First-principles data

crystal, symmetry, case, functional, surface energy [J/m²]
FeBeSi, Pnma, "(110) surface, no spin", DFT (r2SCAN), 2.74
(110) V2TcCo3Si2 surface, Pn-3m, -, DFT (r2SCAN), 2.44
B2 RuGa, Pm-3m, (110) surface, DFT (r2SCAN), 1.89
(101) ZrTiVCrGe2 surface, P21/m, -, DFT (r2SCAN), 1.88